Relaxed structures from a DFT study of the aqueous oxidation of the Si-H bond of SiH2(CH3)-H (a cluster model of hydrogen-rich SiC or SiCO) by HO2⁻; 3 further explicit waters, multistep oxidation

They can include metastable forms and fragments. Learned potentials proposed many of the starting structures.

The reactants' complex (1 C, 13 H, 5 O and 1 Si atoms, charge -1, singlet), relaxed in B3LYP-D4 in a continuum of water:
20
pbc="F F F"
C -2.269 -0.937 -0.193
Si -1.669 -1.189 1.557
H -2.294 -2.394 2.167
O 1.458 0.596 -0.348
O 2.161 0.107 0.838
O 1.055 -1.516 -1.854
O -0.304 2.321 0.552
O 3.283 2.029 -1.59
H -3.359 -0.779 -0.21
H -1.783 -0.059 -0.648
H -2.039 -1.82 -0.811
H -0.194 -1.388 1.6
H -1.993 -0.021 2.418
H 1.498 -0.467 1.259
H 1.19 -0.706 -1.267
H 0.153 -1.811 -1.666
H -1.16 2.03 0.208
H 0.358 1.644 0.198
H 3.323 2.872 -1.116
H 2.586 1.49 -1.098

The products' complex (1 C, 13 H, 5 O and 1 Si atoms, charge -1, singlet), relaxed in B3LYP-D4 in a continuum of water:
20
pbc="F F F"
C 0.871 2.605 -0.452
Si 0.438 1.517 1.01
H 1.839 -2.536 0.754
O 1.631 -1.998 1.531
O 0.153 -0.021 0.597
O -2.013 -2.146 -1.647
O -2.177 -1.147 0.973
O 0.427 -0.773 -1.904
H 1.78 2.24 -0.959
H 0.051 2.618 -1.19
H 1.055 3.643 -0.126
H -0.751 2.124 1.696
H 1.561 1.616 2.001
H 1.082 -1.236 1.173
H -1.162 -1.701 -1.863
H -2.169 -1.87 -0.715
H -1.275 -0.697 0.876
H -2.05 -1.82 1.658
H 0.345 -0.436 -0.956
H 0.362 0.019 -2.458

An intermediate (1 C, 13 H, 5 O and 1 Si atoms, charge -1, singlet), relaxed in B3LYP-D4 in a continuum of water:
20
pbc="F F F"
C -1.793 0.288 0.735
Si -1.239 -1.517 0.752
H -2.527 -2.12 1.35
O 0.507 -0.767 -0.174
O 1.352 -1.856 -0.628
O 0.195 0.848 -2.234
O 1.518 2.801 -0.683
O 1.989 0.853 1.308
H -2.276 0.529 1.696
H -0.983 1.01 0.557
H -2.552 0.424 -0.054
H -0.308 -1.981 1.822
H -1.242 -2.367 -0.486
H 0.704 -2.475 -1.017
H -0.755 1.017 -2.323
H 0.271 0.198 -1.468
H 1.753 2.201 0.06
H 1.027 2.209 -1.296
H 1.462 0.183 0.776
H 2.898 0.52 1.308
